Task: estimate the SCAN result for vanadium diphosphide (VP2) (P6/mmm).
Answer: N(E) within ~0.2 eV of E_F 0.773 states/eV per atom and average Fermi velocity 5.013 10⁵ m/s

Task: estimate the r2SCAN+SOC result for LuCoIrGe2 (I-4m2) (+1.5% isotropic strain within the (001) plane).
Answer: N(E) within ~0.2 eV of E_F 0.416 states/eV per atom, energy difference ΔE with respect to the unstrained lattice 6.041 meV/atom and average in-plane stress (tensile positive) 3.796 GPa

Q: What does rVV10 give for Hf3SSe2Te3 (P3m1) (-4.5% isotropic strain within the (0001) plane)?
A: The N(E) within ~0.2 eV of E_F is 0.290 states/eV per atom, the energy difference ΔE with respect to the unstrained lattice is 41.69 meV/atom and the average in-plane stress (tensile positive) is -5.473 GPa.

Task: estimate the GGA-PBEsol result for TaSi2C3 (P3m1).
Answer: N(E) within ~0.2 eV of E_F 0.405 states/eV per atom, Hill shear modulus 100.6 GPa, VRH Young's modulus 260.9 GPa, stiffness matrix element C11 415.0 GPa, stiffness matrix element C12 124.2 GPa and stiffness matrix element C13 102.3 GPa

Q: What does OFR2 give for Ga3AlAs3N (Pmm2)?
A: The N(E) within ~0.2 eV of E_F is 0.032 states/eV per atom.

Task: estimate the AM05 result for NiCoO2 (R-3m).
Answer: N(E) within ~0.2 eV of E_F 0.593 states/eV per atom and average Fermi velocity 2.016 10⁵ m/s

Task: estimate the TM result for W2Al (I4/mcm).
Answer: N(E) within ~0.2 eV of E_F 0.591 states/eV per atom

Q: What does r²SCAN give for Pb5Ge3Si2 (R3m)?
A: The N(E) within ~0.2 eV of E_F is 0.375 states/eV per atom.

Q: What does MN15-L give for BaIrRhO6 (P312) (uniaxial [0001] strain of -1%)?
A: The N(E) within ~0.2 eV of E_F is 0.338 states/eV per atom.

Task: estimate the DFT-LDA result for Sr2MnO2Cl2 (I4/mmm) (+1.6% uniaxial strain along [001]).
Answer: N(E) within ~0.2 eV of E_F 0.340 states/eV per atom, DOS spin polarization near E_F -73.39 % and largest on-site spin moment 3.799 Bohr magnetons

Task: estimate the WC result for Cu2GeS2Se (Imm2) (under biaxial strain of +1% in the (001) plane, other dimensions fixed).
Answer: N(E) within ~0.2 eV of E_F 0.072 states/eV per atom

Q: What does mBEEF give for Ba2Mg3Zn (R-3m)?
A: The N(E) within ~0.2 eV of E_F is 1.036 states/eV per atom.